{"compound": "Al", "space_group": "No. 225", "system": "substitutional vanadium", "method": "r²SCAN + defect scattering theory", "remark": "it's magnetic in only some functionals", "dρ_0/dc (c → 0) [μΩ cm per at.%]": 6.23}
{"compound": "adsorbate-free monoclinic WO₃(001) surface", "system": "ordered monolayer of the sulfonic acid C12H26O3S (R-SO3H → RSO3* + H*, R = dodecyl, H* on a surface anion), 1.84 molecules per nm², 1 per cell", "method": "rev-vdW-DF2", "remark": "this kind of calculation missed its lab check; such changes were mostly too negative; protons moved, so the layer isn't quite the equation's product", "coating-induced vacuum level shift without band bending [eV]": -0.61}
{"compound": "alpha-quartz SiO₂", "space_group": "No. 154", "system": "nearest-neighbor Liᵢ–C_Si pair, charge 0, C1 symmetry, atom: the defect's C, with 3 O as neighbours", "method": "r2SCAN", "on-site IFC along the stiffest principal axis (rest of the lattice fixed) [eV/Å²]": 50.5, "middle eigenvalue of the on-site force-constant matrix with all other atoms held fixed [eV/Å²]": 38.2, "on-site IFC (softest axis, other atoms fixed) [eV/Å²]": 22.1}
{"compound": "bare Ru(0001)", "system": "(2,4-dimethylpentadienyl)(ethylcyclopentadienyl)ruthenium adsorbed on a full inhibitor layer of acetylacetone (enol) (bound by Hacac → C5H7O2* + ½ H2; 2.5 per nm²), less one molecule per cell,, 1.57 nm² cell", "method": "transition-state theory on optB88-vdW//r²SCAN+rVV10", "remark": "not checked against measurements; with estimated vibrations", "Arrhenius desorption activation energy of the intact molecule at 250 °C [eV]": 1.06, "log10 of the molecular desorption rate constant in s⁻¹ at 150 °C": 6.2, "log10 of the molecular desorption rate constant in s⁻¹ at 250 °C": 8.7, "log10 of the molecular desorption rate constant in s⁻¹ at 350 °C": 10.3}
{"compound": "(110)-oriented germanium with hydrogen surface termination outside the reaction site", "system": "band of the Ge-Si stretch of SiH3 bonded to Ge (one mode per cell) at the reacting site after the step SiH4(g) → SiH3* + H* (at two bonded surface atoms (bare Ge and bare Ge)), 1.4 nm² cell", "method": "rev-vdW-DF2", "remark": "the product may have lower forms", "harmonic wavenumber [cm⁻¹]": 325}
{"compound": "amorphous In-Ga-Zn oxide (In:Ga:Zn = 3:1:2)", "system": "O atom (bonded to 3 In and 1 Zn at 1.99 to 2.25 Å), defect-free, quenched sample 5", "method": "r2SCAN", "remark": "such values missed their lab check; a learned potential made the glass", "¹⁷O quadrupole coupling C_Q (eQV_zz/h) [MHz]": 1.96, "asymmetry parameter η of the electric field gradient tensor": 0.19}
{"compound": "Si(100)-(2×1):H with H–Si–Si–H dimers", "system": "C atom (in C10H10Ni; bonded to H, 2 C and Ni; one of 8 alike) of reacted NiCp2 (inserted into a surface Si-Si bond), coverage 0.85 per nm²", "method": "HSE06 ΔSCF on r²SCAN+rVV10 geometries", "remark": "not checked against measurements; other products may be lower", "C 1s core-level shift with respect to C bound to 4 H atoms in gaseous CH₄ [eV]": -1.56}
{"compound": "bare W(110)", "system": "reaction [S]* + Mo(C6H6)2 → [S]Mo(C6H6)* + C6H6 at a full inhibitor layer of butanethiol (bound by BuSH → C4H9* + S* + ½ H2; 2.7 per nm²), 1.48 nm² cell", "method": "optB88-vdW//r²SCAN+rVV10", "remark": "not checked against measurements; a structure isn't fully relaxed", "energy of the separated products relative to the separated reactants [eV]": 1.15}